Computed values

A neutral Al atom on Si's site in hydrogen-covered 4H-SiC(0001) (0.98 nm² supercell) was studied in r²SCAN+rVV10 (remark: this method missed its lab check), where its segregation energy from the fifth atomic layer to the top atomic layer (negative if favourable) equals 0.40 eV, its segregation energy from the fifth atomic layer to the third atomic layer (negative if favourable) equals 0.02 eV and its segregation energy from the fifth atomic layer to the top atomic layer, with that site's H gone to the gas as ½ H2 (negative if favourable) equals -0.62 eV. Within HSE06 hybrid DFT, an H-occupied O vacancy in amorphous In-Ga oxide with In:Ga = 1:2 (mean of 3 sites with 2 In + 1 Ga neighbors, EF = E_CBM, relative to ½O2 and ½H2) (remark: a learned potential made the glass; not checked against measurements) is found to have a formation energy (charge +1) of 3.39 eV. Pca2₁ ZrO2 with In on 6.25% and Ta on 6.25% of the cation sites (cell relaxed to zero stress, single Zr28In2Ta2O64 SQS, all units switched together through Pbcm, oxygen penetrating the cation planes) was studied in DFT (PBEsol) (remark: not checked against measurements), where its switching barrier equals 131.8 meV per formula unit, its energy of the reversed state relative to the start, with the dopants left in place equals 0.6 meV per formula unit and its spontaneous polarization (half the charge switched along c) equals 66.9 μC/cm². Within ωB97X-D3(BJ), gaseous SnMe2(NH2) (name: amidodimethyltin) is found to have a Hirshfeld charge on the Sn atom of 0.41 e, a Hirshfeld charge on each methyl ligand of -0.12 e, a Hirshfeld charge on the amido ligand of -0.17 e, a Hirshfeld spin population on the Sn atom of 0.63, a Hirshfeld spin population on each methyl ligand of 0.11 and a Hirshfeld spin population on the amido ligand of 0.14. A Zn atom (bonded to 4 O; 2.86 Å from the defect) at an O vacancy holding one H (charge -1; as H on metal; the missing O was bonded to 3 In and 1 Zn; nearest metals In at 2.1 Å, Zn at 2.3 Å, In at 2.5 Å, In at 2.8 Å and Ga at 3.0 Å) in non-crystalline InGaZnO4 was studied in r2SCAN meta-GGA (remark: not checked against measurements; a learned potential made the glass; it may ionize in a larger cell; metals trap two of the electrons, and in HSE06 such forms are almost never as stable as charge +1; includes a lasting rearrangement of the glass; without the cell's charged background, about 0.2 eV higher per unit of positive charge; with the core hole its sign may differ), where its initial-state Zn 1s binding-energy shift (relative to its element's mean in the defect-free film) equals 0.66 eV and its initial-state Zn 1s binding-energy shift (relative to the same atom without the defect) equals 0.27 eV. the aqueous cleavage of the Ge-N bond of Ge(OH)3-NHGe(OH)3 (a cluster model of the oxidised surface of a nitride of Ge) by HF (3 further explicit waters, etchant at 1 mol/L, associative path) was studied in ωB97M-V/SMD//B3LYP-D4 (remark: this method missed its lab check), where its electronic energy of the reactant complex relative to the separated reactants equals -52.2 kJ/mol, its electronic energy of the first transition state relative to the separated reactants (Ge-F forms and H transfer) equals -44.3 kJ/mol, its electronic energy of the first intermediate relative to the separated reactants (adduct) equals -59.3 kJ/mol, its electronic energy of the second transition state relative to the separated reactants (H transfer) equals -41.8 kJ/mol, its electronic energy of the second intermediate relative to the separated reactants (adduct) equals -96.4 kJ/mol and its electronic energy of the third transition state relative to the separated reactants (Ge-N breaks) equals -71.4 kJ/mol. Within HSE06 hybrid DFT, C on the O site in monoclinic O2Zr (space group P21/c) (charge +2, spin 1, on the O site with 3 Zr at a mean 2.09 Å, about C1 symmetry, nucleus: O with 4 Zr at 2.13 to 2.32 Å, 2.58 Å from the atom with the most spin) (remark: this charge is never the stable one; the ground state is unsure) is found to have a net p spin on the atom (in its PAW sphere) of 0.024 electrons. the gas-phase dissociative ionization e⁻ + BMe2(NH2) → BMe2⁺ + NH2 + 2 e⁻ was studied in PBE0-D3(BJ)//ωB97X-D3(BJ) (remark: not checked against measurements), where its thermochemical threshold energy at 0 K equals 11.74 eV. the gas-phase reaction AlCpI2 → AlI2 + Cp was studied in a collision-limit estimate on ωB97M(2)//PBE0-D3(BJ) with Lindemann falloff (remark: not checked against measurements), where its log10 of an upper bound on the rate constant in s⁻¹ (300 °C, in 100 Pa of N2) equals -10.4. The vacancy-F pair (V_Ga–F_N) in GaN (gallium nitride) (charge +2, spin 3/2, about Cs symmetry, nucleus: Ga with 4 N at 1.93 to 1.95 Å, 1.94 Å from the atom with the most spin, mean of 2 alike) was studied in DD-PBE0 on HSE06 geometries (remark: a state with opposed spins is lower; the ground state is unsure; the isotropic part lacks core polarization), where its isotropic ⁶⁹Ga hyperfine coupling a equals -32.6 MHz and its axial ⁶⁹Ga hyperfine coupling b (A∥ = a + 2b) equals -0.40 MHz. Within scalar-relativistic LDA, a neutral Al atom interacting with a neutral Nb atom in vacuum (lowest state found, E(AB) − E(A) − E(B)) (remark: not checked against measurements) is found to have an interaction energy (1.8 Å apart) of 1.401 eV, an interaction energy (2 Å apart) of -0.709 eV, an interaction energy (2.2 Å apart) of -2.147 eV and an interaction energy (2.4 Å apart) of -2.707 eV. Within DFT (PBEsol), the fcc Cu(111) / ThSi2-type LaSi2(100) junction (listed from the bottom up, matched at 22:2 surface cells, strained by up to 2.5%, each crystal's close-packed rows turned from the last one's by 12°) (remark: the same calculation in r2SCAN missed its lab check; an idealized interface) is found to have a work of adhesion (between the lower Cu and the upper LaSi2) of 2.15 J/m². the reaction Al(CH3CH(CH2)CH3)3* → Al(CH3CH(CH2)CH3)2* + CH3CH(CH2)CH3* on Al-terminated θ-CuAl2(001) precovered with 1.1 acac per nm² (1.83 nm² cell, acac: acetylacetonate) was studied in RPBE//rev-vdW-DF2 (remark: the surface itself rearranges; the barrier may be too high, as the path starts above the reactants' lowest state; the layer rearranges into a higher form than its reference, and a lower one may exist; the reactant is unbound in this method, so this means little), where its activation barrier from the adsorbed reactant equals 0.35 eV. Within r²SCAN+rVV10, a Cl atom (in Cl4H5HfN3Ta; bonded to Ta; Cl-Ta 2.42 Å; one of 3 alike) of the adsorbed product of the step Hf-N-H* + TaCl5 → Hf-N-TaCl4* + HCl (earlier: HfCl4 binds at N-H and loses Cl as HCl, then NH3 replaces the grafted group's Cl with NH2, releasing HCl (three times)) on β-Si3N4(0001) surface with 6.0 NH2 and 6.0 NH groups per nm² (coverage 0.67 × 10¹⁴ cm⁻²) (remark: the product may have lower forms) is found to have a height above the adsorbate-free surface's top heavy atom of 3.4 Å. A C atom (bonded to 3 H and C; C-C 1.51 Å) of intact adsorbed GaEt3 on bare Si(100), with buckled dimers (p(2×2)) (coverage 0.85 per nm²) was studied in r²SCAN ΔSCF on r²SCAN+rVV10 geometries (remark: its lab check passed, but had no case like this; at best metastable, as a reacted form is lower), where its core-level C 1s binding energy (from the vacuum level of the adsorbate-free surface, calibrated to one measured line) equals 289.28 eV. Al(CH3)_ads on molybdenum (111) was studied in rev-vdW-DF2 (remark: this method missed its lab check), where its formation energy (against Al(s), CH4(g) and H2(g)) equals -1.15 eV. the gas-phase protolysis MoO2Br2 + HN(CH3)2 → MoO2(N(CH3)2)Br + HBr was studied in ωB97X-D3(BJ), where its activation entropy at 298 K and 1 bar (from separated reactants, singlet path) equals -160.0 J/(mol K) and its zero-point contribution to the activation enthalpy (from separated reactants, singlet path) equals -12.6 kJ/mol. Within ωB97X-D3(BJ), the product complex of the gas-phase abstraction Pt(CH3)2(cod) + OH → Pt(CH2)(CH3)(cod) + H2O (doublet; cod: 1,5-cyclooctadiene) is found to have a C-H distance (bond that the reaction breaks) of 2.51 Å, a C-H Mayer bond order (bond that the reaction breaks) of 0.04, a O-H distance (bond that the reaction forms) of 0.97 Å and a O-H Mayer bond order (bond that the reaction forms) of 0.96. Within ωB97M(2)//PBE0-D3(BJ), the gas-phase reaction AlCpCl2 → AlCpCl + Cl (remark: not checked against measurements) is found to have a bond dissociation enthalpy at 298 K of 471.5 kJ/mol. gaseous GaHI⁺ (singlet, cation of: hydridoiodogallium) was studied in ωB97X-D3(BJ), where its Ga-H distance equals 1.521 Å, its Ga-I distance equals 2.333 Å and its H-Ga-I angle equals 180 degrees. Within r²SCAN-D4/SMD//B3LYP-D4 with no outer waters, the aqueous conversion of [NbO(HPO4)(OH)2(H2O)]⁻ (distorted octahedral, singlet, ligand bound by 2 phosphoryl O, protonated at phosphoryl O) to [NbO(H2PO4)(OH)3(H2O)]⁻ (octahedral, singlet, ligand bound by 1 phosphoryl O, protonated at phosphoryl O ×2) (balanced by liquid water; ligand, in any protonation state: phosphate) (remark: not checked against measurements) is found to have a standard Gibbs energy change at 25 °C of 16.6 kJ/mol. Within r2SCAN meta-GGA, a (1 1 0)-oriented surface of cubic ZrC (zirconium carbide) (space group Fm-3m) (16.7 Å slab cut with a step profile, in-plane cell lengths 4.71 and 6.66 Å, C lying 1.46 Å inward of the outermost atom) is found to have a Bader charge of -1.88 e and a shortest C-Zr distance of 2.152 Å. Zn on the C site in 4H-CSi (space group P63mc) (4H polytype, C(h) site, q = -1, 1 unpaired electron, no phonon-carrier scattering, defect concentration 1×10²⁰ cm⁻³, directionally averaged) was studied in r²SCAN + T-matrix and Boltzmann transport (remark: this method missed its lab check on dopants that give free carriers; the defect's scattering is probably a little low; leaves out scattering by the defect's spin or reorientation; rough, as its electronic state depends on the k-points), where its lattice thermal conductivity at 200 K equals 176 W/(m K), its lattice thermal conductivity at 400 K equals 93.1 W/(m K) and its lattice thermal conductivity at 600 K equals 68.3 W/(m K). Within HSE06 on r²SCAN+rVV10 geometries, O-deficient, Sc-doped monoclinic Hf0.5Zr0.5O2 (P21/c), 6.25% of cation sites holding Sc and 1.56% of O sites empty for charge neutrality (in-plane cell vectors of the polar phase's (001) plane scaled by +1% biaxial strain, own orientation of lowest energy, one special quasi-random Hf15Zr15Sc2O63 cell) (remark: not checked against measurements) is found to have a highest filled level relative to the polar Pca21 film's (aligned at the anions) of -0.06 eV and a lowest empty level relative to the polar Pca21 film's (aligned at the anions) of 0.01 eV.